amorphous MoO3 with 4.1 OH per nm² (a model of molybdenum's native oxide), carrying the product of O-H* + Ru(tmm)(CO)3 → O-Ru(CO)3(tmm·H)*, reaction Ru(CO)3(tmm·H)* + H2 → Ru(CO)2(tmm·H)(H2)* + CO, 1.46 nm² cell, gas at 10 Pa | transition-state theory on r2SCAN+rVV10 (remark: not checked against measurements; one patch of a glass that a learned potential made; with estimated vibrations) | Arrhenius activation energy of desorption of the gaseous product (250 °C) 0.21 eV | log10 of the prefactor of desorption of the gaseous product in s⁻¹ (250 °C) 13.7 | log10 of the rate constant of desorption of the gaseous product in s⁻¹ (250 °C) 11.7
bare TiN(100), reaction [C8H17O3P]H* + Ru(EtCp)2 → [C8H17O3P]Ru(EtCp)* + EtCpH (Ru(EtCp)2 = bis(ethylcyclopentadienyl)ruthenium) at a full inhibitor layer of octylphosphonic acid (bound by OctPO3H2 → PC8H18O3* + ½ H2; 5.0 per nm²), 1.78 nm² cell, gas at 10 Pa | transition-state theory on optB88-vdW//r2SCAN+rVV10 (remark: not checked against measurements; from a constrained structure, not a true saddle; its electronic state is in doubt; with estimated vibrations) | log10 of the rate constant of the reaction from the adsorbed state in s⁻¹ (250 °C) -64.6
clean W(110), WF6 adsorbed on a full inhibitor layer of bis(dimethylamino)dimethylsilane (bound by SiMe2(NMe2)2 → SiC4H12N* + C2H6N*; 1.3 per nm²), at a gas pressure of 10 Pa, in a 1.48 nm² simulation cell | transition-state theory on optB88-vdW//r2SCAN+rVV10 (remark: not checked against measurements; the inhibitors move aside, over an unknown barrier; with estimated vibrations) | log10 of the equilibrium fractional coverage by the intact molecule, ignoring reactions (400 °C) -9.6
pristine Si–Co–Si trilayer-terminated CoSi2(111), reaction MoCl5 → MoCl4* + Cl* at a full inhibitor layer of (dimethylamino)trimethylsilane (bound by SiMe3(NMe2) → SiC5H14N* + H*; 2.7 per nm²), at a gas pressure of 10 Pa, in a 1.10 nm² simulation cell | transition-state theory on rev-vdW-DF2//r2SCAN+rVV10 (remark: not checked against measurements; from a constrained structure, not a true saddle; includes a rearrangement of the surface; other bonds change too; the adsorbed precursor is ionized, so this holds only at about one per cell; the inhibitors move aside, over an unknown barrier; the top may be a constrained point on the way into the layer; with estimated vibrations) | Arrhenius activation energy of the reaction from the adsorbed state (400 °C) 0.62 eV | log10 of the rate constant of the reaction from the adsorbed state in s⁻¹ (400 °C) 7.0 | log10 of the forward rate per site in s⁻¹, ignoring the reverse reaction (400 °C) 0.8
α-cristobalite SiO2(101) with 4.9 NH2 per nm², methoxo(methyl)bis(methylcyclopentadienyl)hafnium adsorbed, 1.63 nm² cell | optB88-vdW//r2SCAN+rVV10 (remark: not checked against measurements; the slab has a lower form; the surface is metastable, as it has a lower form) | molecular adsorption energy (negative if bound) -1.15 eV
bare WC(0001), W-terminated, reaction Ru(tmm)(CO)3 → C7H5O3Ru* + H* (by C-H scission; Ru(tmm)(CO)3 = tricarbonyl(trimethylenemethane)ruthenium), 0.88 nm² supercell | rev-vdW-DF2//r2SCAN+rVV10 (remark: r2SCAN+rVV10 missed its lab check on barriers) | transition-state energy (relative to the separated reactants) -5.29 eV
clean Ru(0001), reaction [C4H9S]* + Si(OH)(OtBu)3 → OH* + [C4H9S]Si(OtBu)3 (Si(OH)(OtBu)3 = tris(tert-butoxy)(hydroxy)silane) at a full inhibitor layer of butanethiol (bound by BuSH → C4H9S* + ½ H2; 5.7 per nm²), at a gas pressure of 10 Pa, in a 1.57 nm² simulation cell | transition-state theory on optB88-vdW//r2SCAN+rVV10 (remark: not checked against measurements; a surface atom is drawn up, over an unknown barrier; an inhibitor lifts off the surface, over an unknown barrier; from a constrained structure, not a true saddle; its electronic state is in doubt; the final products' energy is unknown; with estimated vibrations) | log10 of the net rate per site in s⁻¹, ignoring competing reactions (150 °C) -83.8 | log10 of the net rate per site in s⁻¹, ignoring competing reactions (250 °C) -68.2 | log10 of the net rate per site in s⁻¹, ignoring competing reactions (350 °C) -57.6
amorphous WO3 with 4.1 OH per nm² (a model of tungsten's native oxide), carrying the product of O-H* + Ru(dmpd)2 → O-Ru(dmpd)* + Hdmpd, reaction Ru(dmpd)* + H2 → RuH* + Hdmpd, at a gas pressure of 10 Pa, in a 1.46 nm² simulation cell | transition-state theory on r2SCAN+rVV10 (remark: not checked against measurements; a structure isn't fully relaxed; one patch of a glass that a learned potential made; the precursor's own reaction is doubtful; the product can fall back, so it assumes a further step that takes 1 s) | log10 of the net rate per site in s⁻¹, ignoring competing reactions (150 °C) -7.9 | log10 of the net rate per site in s⁻¹, ignoring competing reactions (250 °C) -8.5 | log10 of the net rate per site in s⁻¹, ignoring competing reactions (350 °C) -8.9 | log10 of the net rate per site in s⁻¹, ignoring competing reactions (450 °C) -9.2